Calculated properties

When the (001) facet of CsAlSe2 [C2/c, no. 15] (11.1 Å thick film) is calculated with HSEsol (remark: doubtful: it includes the strain energy of another functional's geometry), the surface energy is 0.46 J/m2. We ran optB88-vdW on the (110) facet of Rb2AgNiF6 [Fm-3m, no. 225] (11.9 Å thick film) (remark: doubtful: it includes the strain energy of another functional's geometry) and found that its surface energy is 0.72 J/m2. When the (101) facet of MoPt3Cu2 [P4/mmm, no. 123] (10.7 Å thick film) is calculated with DFT (PBEsol) (remark: doubtful: the cell, or its vacuum, may be too small for this result), the surface energy is 2.41 J/m2. We ran DFT (PBEsol) on the (110) surface of La3AuZn2 [P4/mmm] (7.9 Å film) and found that its surface energy is 0.93 J/m2. We ran SevenNet-0 (machine-learned potential) on the (10-10) facet of Sc3MnAl3Si2 [P-62m, no. 189] (17.1 Å thick film) (remark: not the ground state) and found that its surface energy is 1.40 J/m2. When the (0001) facet of BaPb3 [R-3m, no. 166] (14.3 Å thick film) is calculated with DFT (PBEsol), the surface energy is 0.44 J/m2. When the (11-20) facet of ordered Cd0.5Zn0.5S0.75Se0.25 [R3m, no. 160] (6.0 Å thick film) is calculated with HISS (remark: doubtful: it includes the strain energy of another functional's geometry), the surface energy is 0.46 J/m2. We ran HSE06 hybrid DFT on the (010) facet of Sc4CP2 [Pbam, no. 55] (15.5 Å thick film) (remark: doubtful: it includes the strain energy of another functional's geometry) and found that its surface energy is 1.67 J/m2.